Calculated properties

CaRuCuSi$_2$ (C2); vdW-DF2; calculated energy gap: 0.00 eV
matlockite-type BaFCl (P4/nmm), on the lattice of BaFBr; LDA+SOC; calculated energy gap: 5.15 eV
Mo$_4$Ir (I4/m); HSE06; calculated energy gap: 0.00 eV
Ca3La3As2PS3 (Cm), on the lattice of Ca3Y3As2PS3; HSE06; calculated energy gap: 0.89 eV
KGaTe2 (Cccm); HSE06; calculated energy gap: 1.77 eV
Zr4P3O (Cmmm); rev-vdW-DF2; calculated energy gap: 0.00 eV
Ti$_2$AlC MAX phase, (10-10) in-plane biaxial strain of +4.5%; HSE06; calculated energy gap: 0.00 eV; vs measured: unstrained Ti2AlC (MAX phase, P63/mmc): band gap = 0 eV (a metal, no gap)
C$_8$H$_8$N$_4$O$_2$ (P2$_1$/c), P = 0.5 GPa; HSE06+D3; calculated energy gap: 5.60 eV
Li$_4$HF$_3$ (Pm-3m), uniaxial strain ε = +0.75% along [111]; TPSSh; calculated energy gap: 8.30 eV
CaVSe$_3$ (Pnma); PBEsol; calculated energy gap: 0.00 eV
C$_2$H$_{10}$N$_2$O$_5$ (P2$_1$2$_1$2), (100) in-plane biaxial strain of +2.4%; HSE06+D3; calculated energy gap: 5.15 eV
Nb$_3$AlN$_2$ (P6$_3$/mmc); r²SCAN+SOC; calculated energy gap: 0.00 eV
Na$_2$ZnSiSe$_4$ (I-42m); HSE06; calculated energy gap: 2.04 eV
famatinite (Cu$_3$SbS$_4$), uniaxial strain ε = -0.8% along [110]; PBEsol; calculated energy gap: 0.00 eV; vs measured: unstrained Cu3SbS4 (famatinite, I-42m): band gap = 0.74 eV (298 K)
InAl$_2$P$_2$Bi (Imm2); mTASK; calculated energy gap: 0.82 eV
KAuCdSe$_2$ (P2/c); AM05; calculated energy gap: 1.69 eV